Computed values

Task: estimate the r2SCAN+rVV10 result for C2H9AsN4O4S (P-1).
Answer: mean electron mass 5.10 m_e

Q: What does r2SCAN shifted to the HSE06 gap give for K₂Hg₂(SO₃)Cl₄ (P2₁/m)?
A: The refractive index at long wavelengths is 1.84, the electronic permittivity is 3.38, the refractive index at 589 nm is 1.89, the birefringence at long wavelengths is 0.205, the birefringence at 589 nm is 0.245 and the Abbe number is 21.

Q: What does DFT-r2SCAN give for V4MnRu5 (P4/mmm) (remark: metallic, and in good metals electrons carry most of the heat)?
A: The bulk over shear modulus is 2.20, the longitudinal sound speed is 6.32 km/s, the transverse sound speed is 3.36 km/s, the mean sound speed is 3.75 km/s, the Debye temperature is 469 K and the minimum lattice thermal conductivity is 1.3 W/(m K).

Q: What does DFT-r2SCAN give for Y3RuIn3Ge2 (P-62m)?
A: The field gradient Vzz (Y) is -3.17 ×10²¹ V/m², the field gradient's asymmetry (Y) is 0.94, the field gradient Vzz (Ru) is 4.95 ×10²¹ V/m², the field gradient's asymmetry (Ru) is 0.00, the quadrupole coupling size (Ru) is 55.0 MHz and the highest NQR line (Ru) is 16.5 MHz.

Q: What does DFT-r2SCAN give for Ir₂ZnIn₄ (R3̄m)?
A: The electrons per atom (filled shells, In 5p) is 1.9 and the band centre from the Fermi level (filled shells, In 5p) is -3.54 eV.

Task: estimate the r2SCAN shifted to the HSE06 gap result for ScIn₂NpO₈ (Cmmm).
Answer: theoretical onset above band gap 0.28 eV, onset of direct absorption at 10 per μm 3.39 eV, direct absorption at 589 nm 0.00 per μm and efficiency of an ideal solar cell 0.5 μm thick by direct absorption 10.7 %

Task: estimate the DFT-r2SCAN result for Y4Rh2InGe4 (C2/m).
Answer: reflectance (450 nm) 49 %, reflectance (550 nm) 48 %, reflectance (633 nm) 49 % and reflectance (650 nm) 49 %

Q: What does r2SCAN+rVV10 give for CsLuMnSe₃ (Cmcm)?
A: The electron density of states mass is 5.4 m_e, the effective density of conduction states at 300 K is 3.2e+20 per cm³, the distance to the next conduction band of its spin is 0.00 eV, the hole mass is 3.7 m_e, the hole density of states mass is 6.2 m_e and the effective density of valence states at 300 K is 3.9e+20 per cm³.